Within transition-state theory on r2SCAN+rVV10 (no better than guessing on published processes), the initial uptake of bis(ethylcyclopentadienyl)ruthenium after the inhibitor 3-hexyne (100 Pa; a full layer wherever it stays) on pristine Ru(0001) against a methylated amorphous SiO₂ model of SiOCH bearing 2.8 Si-CH₃ and 1.4 OH groups per nm² (gas-phase precursor at a pressure of 10 Pa) (remark: this method missed its lab check on sticking probabilities; first steps on ideal surfaces, not a film's selectivity; one patch of a glass that a learned potential made; the limits are for a further step that takes 1 s or no time; the slab may have a lower form; this approach missed its lab check on selectivity; uptake on Ru(0001) is rough; uptake on SiOCH may be too high) is found to have a lower limit of log10 of the uptake rate on Ru(0001) over that on SiOCH (150 °C) of 2.2 and a upper limit of log10 of the uptake rate on Ru(0001) over that on SiOCH (150 °C) of 6.1.

The Mo interstitial in hexagonal gallium nitride (N↑ − N↓ equivalent to 0 μB at q = +4 and 1 μB at q = +3, higher-lying local minimum at q = +3) was studied in r2SCAN (remark: a lower electronic state was found; such barriers missed their lab check, and real ones can be far lower), where its Marcus capture barrier (electron capture at charge +4) equals 0.26 eV, its classical capture barrier from the configuration-coordinate curves (hole capture at charge +3) equals 0.05 eV and its Marcus capture barrier (hole capture at charge +3) equals 0.04 eV.

Within detailed balance with unit sticking on optB88-vdW//rev-vdW-DF2, BH₂OC(CH₃)(CHC(CH₃)(O)) on Mo(110) (remark: the same calculation in rev-vdW-DF2 missed its lab check on binding energies) is found to have a log10 of the desorption rate constant in s⁻¹ (200 °C) of -15.1, a log10 of the desorption rate constant in s⁻¹ (300 °C) of -9.0 and a log10 of the desorption rate constant in s⁻¹ (400 °C) of -4.7.

Within scalar-relativistic PBE0, a pair of neutral Br and Rh atoms in vacuum (lowest-energy state found, classical scattering from the repulsive branch, as a function of c.m. collision energy) (remark: not checked against measurements) is found to have a momentum-transfer cross section (at 100 eV) of 4.50 Å², a momentum-transfer cross section (at 300 eV) of 2.94 Å², a momentum-transfer cross section (at 1000 eV) of 1.62 Å² and a momentum-transfer cross section (at 3000 eV) of 0.851 Å².

monoclinic (P21/c) HfO2 (clamped to the polar phase's (011) plane at +2% biaxial strain, in its own lowest orientation) was studied in LDA (remark: not checked against measurements), where its mean static permittivity (at fixed strain) equals 19.1, its static permittivity normal to the film (at fixed strain, with its long axis at about 45° to the film's normal, its twofold axis in the film's plane and the normal within its obtuse angle) equals 20.4, its mean optical permittivity equals 5.21, its lowest principal static permittivity (at fixed strain) equals 16.8, its middle principal static permittivity (at fixed strain) equals 19.7 and its highest principal static permittivity (at fixed strain) equals 20.8.

Within HSE06 at r2SCAN's lattice, B on Si's site next to Mg on Si's site in α-quartz SiO2 (P3221) (charge -1, C1 symmetry, local vibrational mode: the highest of 4) (remark: its lab check passed, but had no case like this) is found to have a harmonic wavenumber of 1407 cm-1.

Within r2SCAN, F migration by the interstitial mechanism in Ir (Fm-3m) (remark: not checked against measurements) is found to have a migration barrier for diffusion in three dimensions (without zero-point energy) of 1.58 eV and a migration barrier for diffusion in three dimensions (with zero-point energy) of 1.55 eV.

An O atom (neighbours Ga at 1.92 Å (which has 4 O), Ga at 1.99 Å (5 O), Ga at 2.02 Å (5 O); 2.51 Å from the defect) at interstitial H (charge -1; as H on metal; nearest metals Ga at 1.7 Å, Ga at 1.8 Å, Ga at 2.6 Å, Ga at 3.2 Å and Ga at 3.4 Å) in amorphous-phase Ga₂O₃ was studied in LAK on r2SCAN geometries (remark: such values missed their lab check; a learned potential made the glass; usually not the lowest form at this charge), where its quadrupole coupling C_Q of ¹⁷O equals -3.20 MHz and its field-gradient asymmetry η equals 0.69.

Within transition-state theory on optB88-vdW//r2SCAN+rVV10, WCl5 adsorbed on a full inhibitor layer of (dimethylamino)trimethylsilane (bound by SiMe3(NMe2) → SiC5H14N* + ½ H2; 2.0 per nm²) on bare W(110) slab (lateral cell area 1.48 nm², under 10 Pa of gas) (remark: not checked against measurements; the inhibitors move aside, over an unknown barrier; with estimated vibrations) is found to have a log10 of the equilibrium fractional coverage by the intact molecule, ignoring reactions (400 °C) of 0.0.

Ar incorporated on the Co sublattice in cubic cobalt disilicide (CoSi₂) (No. 225) was studied in RPBE + defect scattering theory (remark: not checked against measurements), where its residual resistivity in the dilute limit equals 20.4 μΩ cm per at.%.

Within B3LYP-D4/C-PCM with 12 explicit outer waters, the aqueous [VOF₄(H₂O)]²⁻ ion (geometry: octahedral, multiplicity: 2) is found to have a mean bond length from V to F of 1.942 Å, a mean bond length from V to oxo of 1.600 Å, a mean bond length from V to water of 2.433 Å, a number of hydrogen bonds donated to the outer waters of 2 and a number of hydrogen bonds accepted from the outer waters of 9.

O-vacancy defect near the interface of an amorphous HfO₂ film on amorphous InGa₃Zn₂O₈ (2.6 Å into the amorphous InGa3Zn2O8 from interface 2, total charge +1, reaction: H in the O vacancy → the vacancy + H on a nearby anion) was studied in HISS (remark: one path at one site in one model; not checked against measurements), where its forward barrier equals 1.70 eV.

A Cl atom (in Cl2Ga; bonded to Ga) of reacted GaCl3 (split into Cl2Ga (on Ni and Si) and Cl (on Si)) on NiSi(010) (clean surface, Pnma indexing, b = shortest axis) (θ = 0.89 nm⁻²) was studied in r2SCAN on r2SCAN+rVV10 geometries (remark: the thin slab distorts; the surface is metastable, as it has a lower form; other products may be lower), where its Bader charge of Cl (ground state) equals -0.57 e, its Bader charge of Cl (with the core hole, counting its charge) equals 0.06 e and its adsorbate's gain of Bader electrons with the core hole (which overstates the charge transfer) equals 0.72.

Pd adatom on free-standing 1L 1H-WSe₂ with one top-face Se atom exchanged for O (relaxed adsorption geometry, approach from above, periodic sheet of 81 atoms) was studied in HSE06+rVV10 on r2SCAN+rVV10 geometries, where its highest filled level relative to the vacuum (on the atom's side) equals -5.47 eV and its lowest empty level relative to the vacuum (on the atom's side) equals -3.48 eV.

An In atom (bonded to 5 O; 3.87 Å from the defect) at an O vacancy (charge 0; the missing O was bonded to 3 In and 1 Zn; nearest metals In at 1.9 Å, In at 2.0 Å, In at 2.4 Å, Zn at 2.7 Å and Ga at 3.6 Å) in amorphous mixed oxide of indium, gallium and zinc in the atomic proportions 4:1:1 was studied in r2SCAN (remark: such values missed their lab check, which had only other elements; a learned potential made the glass; it may ionize in a larger cell), where its quadrupole coupling C_Q of ¹¹⁵In equals -128 MHz and its field-gradient asymmetry η equals 0.55.

The reaction Zn* + F* + CH4(g) → Zn(CH3)* + HF(g) at the added Zn atom (originally bonded to 5 F) on ZnF₂(110) with one added ZnF₂ unit (periodic surface cell, 1.65 nm² in area) was studied in RPBE//r2SCAN+rVV10 (remark: not checked against measurements), where its reaction energy of the ligand's uptake equals 0.55 eV.

ZnO (space group P6_3mc) doped with 8.8×10²⁰ cm⁻³ of Ta replacing 2.08% of the Zn atoms (regular array of uncharged dopant atoms, r2SCAN-optimized cell of the undoped host, site point group 3m, spin-orbit effects omitted) was studied in TASK on r2SCAN geometries (remark: not checked against measurements), where its calculated mean energy of the impurity band in the gap (above the valence band edge) equals 1.43 eV, its calculated bottom of the impurity band in the gap (above the valence band edge) equals 1.17 eV, its calculated top of the impurity band in the gap (above the valence band edge) equals 1.49 eV, its filling of the impurity band in the gap equals 100 %, its share on Ta of the impurity band in the gap equals 3 % and its share on Ta's neighbors of the impurity band in the gap equals 2 %.

Within r2SCAN+rVV10, wurtzite GaN with Zn on 8.33% of the cation sites and Ta on 4.17% of the cation sites (stress-free, one quasi-random Ga42Zn4Ta2N48 cell) (remark: not checked against measurements) is found to have a lattice constant a of 3.195 Å and a lattice constant c of 5.192 Å.

the formation of Ti(CH₃CH(CH₂)CH₃)Br₃* and Al(CH₃CH(CH₂)CH₃)2Br* from TiBr₃* and Al(CH₃CH(CH₂)CH₃)3Br* on the Al-terminated (110) facet of Al₃Ti was studied in optB88-vdW//rev-vdW-DF2 (remark: this method puts whole depositions too far uphill; the program warned about an electronic state), where its reaction energy (each species adsorbed separately) equals -0.25 eV.

Si-N bond breaking in silicon nitride (modeled by the cluster SiF₃-NHSiH₃) by H2O with assistance from F⁻ in aqueous solution (extra explicit waters: 3, etchant: 1 M, mechanism: associative) was studied in ωB97M-V/SMD//B3LYP-D4 (remark: this method missed its lab check), where its Gibbs energy of the third intermediate relative to the separated reactants (adduct, 25 °C) equals -57.9 kJ/mol, its Gibbs energy of the fourth transition state relative to the separated reactants (Si-F breaks, 25 °C) equals 14.8 kJ/mol, its Gibbs energy of the fourth intermediate relative to the separated reactants (adduct, 25 °C) equals -18.7 kJ/mol, its Gibbs energy of the fifth transition state relative to the separated reactants (Si-O forms, 25 °C) equals 0.5 kJ/mol, its Gibbs energy of the fifth intermediate relative to the separated reactants (adduct, 25 °C) equals -24.4 kJ/mol and its Gibbs energy of the sixth transition state relative to the separated reactants (Si-N breaks and H transfer, 25 °C) equals -13.5 kJ/mol.

Within rev-vdW-DF2, atomic carbon incorporated interstitially just below the (110)-oriented Ta surface (C coverage of 1.6 atoms/nm², most favorable site at most 2.15 Å beneath the surface) is found to have a height of C above the clean surface's top atoms of -0.97 Å, a distance from C to the nearest Ta of 2.03 Å and a Bader charge of C of -1.79 e.

A Mg atom (bonded to 5 C, and to 2 O of the surface) of intact adsorbed MgCp2 on hydroxylated α-Al₂O₃(0001) (15.3 bridging OH/nm²) (θ = 0.73 nm⁻²) was studied in r2SCAN on r2SCAN+rVV10 geometries (remark: partly dissociated, with a bond stretched by over 18%), where its Bader charge of Mg (ground state) equals 1.69 e, its Bader charge of Mg (with the core hole, counting its charge) equals 2.08 e and its adsorbate's gain of Bader electrons with the core hole (which overstates the charge transfer) equals 0.16.

a substitutional chlorine impurity (Cl_O) in amorphous In-Ga-Zn-O of composition In:Ga:Zn = 1:1:2 (fourfold O site in the pristine host, with Zn at 1.97 Å and In at 2.12, 2.17 and 2.30 Å) was studied in DD-PBE0 (remark: a learned potential made the glass; not checked against measurements; one site in one model; includes a lasting rearrangement of the glass), where its transition level below conduction band (+1/-1) equals 0.41 eV.

The reaction Ru(tmm)(CO)3 → Ru(tmm)(CO)2* + CO* (Ru(tmm)(CO)3 = tricarbonyl(trimethylenemethane)ruthenium) at a full inhibitor layer of HCOOH (bound by HCOOH → CHO2* + ½ H2; 5.6 per nm²), less one molecule per cell, on pristine (100) surface of TiN (1.78 nm² of surface per supercell) was studied in rev-vdW-DF2//r2SCAN+rVV10 (remark: not checked against measurements), where its reaction energy (from the separated reactants to the adsorbed products) equals 0.29 eV.

Within LAK on r2SCAN geometries, an H atom (neighbours Zn at 1.60 Å (which has 3 O), Zn at 1.86 Å (4 O); nearest O at 2.54 and 2.59 Å) at an O vacancy holding one H (charge 0; as H on metal; the missing O was bonded to 4 Zn; nearest metals Zn at 1.9 Å, Zn at 1.9 Å, Zn at 1.9 Å, Zn at 2.7 Å and Zn at 2.9 Å) in amorphous Ga-Zn mixed oxide with a molar Ga-to-Zn ratio of 1:5 (remark: not checked against measurements; a learned potential made the glass; it may ionize in a larger cell; this form is never the stable one in HSE06) is found to have an isotropic ¹H hyperfine coupling of 84.9 MHz, a principal ¹H hyperfine value (smallest in size) of 80.2 MHz, a principal ¹H hyperfine value (middle in size) of 80.9 MHz and a principal ¹H hyperfine value (largest in size) of 93.4 MHz.

Within r2SCAN + T-matrix and Boltzmann transport, Ag on Si's site in diamond cubic Si (Fd-3m) (charge +1, no free-carrier scattering, 1e20 defects/cm³) (remark: this method missed its lab check on dopants that give free carriers; may not be converged in the phonon mesh; rough, as its electronic state depends on the k-points; sensitive to a small gap between the defect's levels) is found to have a lattice thermal conductivity at 300 K (with only the defect's mass change) of 81.0 W/(m K) and a lattice thermal conductivity at 300 K (with only the defect's force-constant change) of 48.0 W/(m K).

the loss of Cl⁻ from MoF₃Cl on gas-phase electron attachment to leave neutral MoF₃ was studied in PBE0-D3(BJ)//ωB97X-D3(BJ) (remark: not checked against measurements), where its thermochemical threshold energy at 0 K equals -0.20 eV.

Within r2SCAN on r2SCAN+rVV10 geometries, a surface Co atom (bonded to 9 Co, and to Si and Cl of the adsorbate; 0.2 Å above the adsorbate-free surface's top heavy atom; one of 3 alike) beside reacted Si2Cl6 (split into Cl3Si2 (on Co) and 3 × Cl (on Co)) on bare Co(0001) (coverage 1.19 per nm²) (remark: other products may be lower) is found to have a Bader charge of Co (ground state) of -0.01 e, a Bader charge of Co (with the core hole, counting its charge) of -0.09 e, a local spin moment of Co (ground state) of 1.61 μB, a local spin moment of Co (with the core hole) of 0.32 μB and a range of the initial-state Co 2p3/2 shifts over the like atoms (highest less lowest) of 0.06 eV.

Cu on a lattice site in diamond-cubic germanium (No. 227) (total magnetization (μB): 1 for q = 0, 2 for q = -1) was studied in DD-r2SCAN (remark: the spin is unsure; depends on the cell's size; such values missed their lab check), where its relaxation energy (charge 0, from the geometry of charge -1) equals 0.02 eV, its Huang Rhys factor (charge 0, from the geometry of charge -1) equals 2.7, its effective phonon energy (charge 0, along the 0/-1 configuration coordinate) equals 8 meV, its relaxation energy (charge -1, from the geometry of charge 0) equals 0.03 eV, its Huang Rhys factor (charge -1, from the geometry of charge 0) equals 3.5 and its effective phonon energy (charge -1, along the 0/-1 configuration coordinate) equals 8 meV.

C on Si's site near the interface of SiO2 on 4H-SiC(1-100) (2.0 Å into the 4H-SiC from interface 1, at a site bonded to 4 C, Fermi level at the VBM of 4H-SiC, against graphite and Si) was studied in HSE06 (remark: one site in one model; not checked against measurements), where its formation energy (charge +1) equals 3.99 eV, its formation energy (charge 0) equals 4.44 eV, its formation energy (charge -1) equals 7.52 eV and its formation energy (charge -2) equals 11.03 eV.

Within RPBE//r2SCAN+rVV10, the reaction Al(acac)* + F* + Hacac(g) → Al(acac)2* + HF(g) at a top Al atom (originally bonded to 5 F) on alpha-AlF₃ (011̄2), 5-fold coordinated site (periodic surface cell, 1.92 nm² in area) (remark: not checked against measurements; a state may be metastable) is found to have a reaction energy of the ligand's uptake of 1.92 eV.

The etch step *ReF + *F → ReF2(g) (the Re is an adatom, and takes F from the terrace) on (0001) surface of rhenium carrying 3.8 F per nm² on the terrace (periodic surface cell, 1.05 nm² in area) was studied in RPBE//r2SCAN+rVV10 (remark: not checked against measurements), where its reaction energy (to the adsorbed products, before desorption) equals -0.37 eV and its reaction energy (to the adsorbed product in its lowest form found) equals -0.46 eV.